Calculated properties

crystal & symmetry & system & theory & remark & IP [eV] \\
\hline
WMoSeTe$_3$ & C2/m & two-dimensional crystal, 1-layer slab & rev-vdW-DF2 & doubtful & 5.21 \\
ordered GeS$_{0.2}$Te$_{0.8}$ & Cm & (010) surface plane, slab thickness = 6.1 Å & PBEsol & - & 4.59 \\
Ba$_2$SnPbO$_6$ & I4/m & (100) surface plane, slab thickness = 11.8 Å & PBE0@PBE & - & 7.60 \\
Rb$_2$SnF$_6$ & P$\bar{3}$m1 & (10$\bar{1}$0) surface plane, slab thickness = 5.4 Å & PBE & - & 7.13 \\
aluminum trichloride & #12 & 2D sheet, 1-layer & rev-vdW-DF2 & - & 8.05 \\
In$_2$AlAs$_3$ & I$\bar{4}$m2 & (100) surface plane, slab thickness = 8.5 Å & PBEsol & - & 5.02 \\
ordered Hf$_{0.5}$Zr$_{0.5}$O$_2$ & Pmmn & (010) surface plane, slab thickness = 5.4 Å & LAK & - & 4.97 \\
ZrSSe & P6$_3$mc & two-dimensional crystal, 4-layer-thick film & PBE+D3(BJ) & doubtful & 5.79 \\
monoclinic Ag$_2$CO$_3$ & - & (001) surface plane, slab thickness = 4.9 Å & r2SCAN & - & 5.92 \\
YSc$_2$AlN$_4$ & R3m & (11$\bar{2}$0) surface plane, slab thickness = 4.8 Å & PBE & - & 3.54 \\
Ga$_5$PAs$_2$Sb$_2$ & R3m & (11$\bar{2}$0) surface plane, slab thickness = 8.2 Å & LDA & - & 4.95 \\
MgCl$_2$ & Pmma & two-dimensional crystal, 3-layer-thick film & TPSS & - & 7.66 \\
ordered Sc$_{0.5}$In$_{0.5}$N & R$\bar{3}$m & (11$\bar{2}$0) surface plane, slab thickness = 6.5 Å & PBE & - & 4.05 \\
Sr$_2$ZrTiO$_6$ & I4/m & (100) surface plane, slab thickness = 8.4 Å & PBEsol & - & 6.09 \\
PtPdSe2TeS & - & sheet & PBE0@PBE & doubtful & 6.29 \\
Na$_3$Cl$_2$Br & P$\bar{6}$m2 & (11$\bar{2}$0) surface plane, slab thickness = 8.0 Å & PBE & - & 6.60 \\
2H-WSSe & - & two-dimensional crystal, 3-layer-thick film & PBE+D3(BJ) & doubtful & 5.65 \\
BaCP$_2$ & R$\bar{3}$m & (10$\bar{1}$0) surface plane, slab thickness = 9.0 Å & LAK & - & 4.67 \\
1T-SnSe$_2$ & P$\bar{3}$m1 & two-dimensional crystal, 1-layer slab & HSE06@PBE & - & 6.40 \\
GaS & - & Si substitutional on Ga (Si$_{\mathrm{Ga}}$) in a sheet, on 1 of 18 sublattice sites & HSE06 & doubtful & 3.70 \\
Te5Se & C2 & (100) surface, 5.9 Å film & PBEsol & - & 5.32 \\
HfO2 & Pca21 & (100) surface, 5.2 Å film & PBE & - & 7.39 \\
PbSi$_2$Ge$_3$ & P3m1 & (11$\bar{2}$0) surface plane, slab thickness = 8.3 Å & PBE & - & 4.62 \\
C & - & substitutional P atom (P$_{\mathrm{C}}$) in a sheet, doped with 3.12% phosphorus & PBE+D3 & - & 4.46 \\
tetragonal AgGaS$_2$ & - & (110) surface plane, slab thickness = 7.9 Å & LDA & - & 6.14 \\
NbWReS$_6$ & - & two-dimensional crystal & HSE06@PBE & - & 5.98 \\
YSc2InN4 & I4/mmm & (100) surface, 7.0 Å film & PBEsol & - & 3.78 \\
GaAlNP & P3m1 & (11-20) surface, 5.3 Å film & PBEsol+D3 & - & 5.44 \\
wurtzite SiC & - & (10$\bar{1}$0) surface plane, hydrogen-terminated film, 5.4 Å thick & PBE+D3 & - & 5.06 \\
Sc$_2$GaN$_3$ & P$\bar{3}$m1 & (10$\bar{1}$0) surface plane, slab thickness = 10.9 Å & revTPSS & - & 4.27 \\
H$_3$OCl & - & two-dimensional crystal & PW91 & - & 7.98 \\
Cd$_5$HgSe$_3$Te$_3$ & Cm & (010) surface plane, slab thickness = 6.7 Å & PBE & - & 5.27 \\